Calculated properties

## InCu2BS4 [I-4], (101) slab
DFT-r2SCAN results
surface energy: 0.4 J/m²